Simulation summary

bare Cu(111) versus methylated amorphous SiO2 (a model of SiOCH), with 2.8 Si-CH3 and 1.4 OH per nm², initial uptake of TaCl5 after the inhibitor butanethiol (100 Pa; a layer with a one-molecule gap in each cell wherever it stays), precursor at 10 Pa
functional: transition-state theory on optB88-vdW//r2SCAN+rVV10 (no better than guessing on published processes)
remark: r2SCAN+rVV10 missed its lab check on sticking probabilities; first steps on ideal surfaces, not a film's selectivity; one patch of a glass that a learned potential made; the limits are for a further step that takes 1 s or no time; the slab may have a lower form; this approach missed its lab check on selectivity
log10 uptake-rate ratio, Cu(111) over SiOCH, at 250 °C (lower bound): -19.1
upper limit of log10 of the uptake rate on Cu(111) over that on SiOCH at 250 °C: -7.9